DFT results

crystal; system; theory; remark; intensity-weighted band centre (harmonic) [1/cm]
amorphous SiO2 with 4.1 OH per nm²; band of the rock of CH3 bonded to C (2 modes per cell) at the reacting site after the step O-H* + SiMe3(NEt2) → O-SiMe2(NEt2)* + CH4, 1.5 nm² cell; DFT (PBEsol); "such values missed their lab check in r2SCAN+rVV10; one small patch, and a learned potential made the glass; the product may have lower forms"; 1066